Simulation summary

## Y3Sc5N8 (Cm), S substituting for N (site 4 of 8), 1 in 16
PET-MAD-S 1.6 (machine-learned potential) results
substitutional energy: 0.50 eV

## WMo2VTe8 (P-6m2, #187), Cr(W), 1 of 4 replaced
r²SCAN+rVV10 results
unit-cell parameter a: 3.563 angstrom
unit-cell parameter c: 28.18 angstrom
⟨d⟩ from the doped site to its 6 NNs: 2.692 angstrom
volumetric strain based on volume per atom: 0.160 %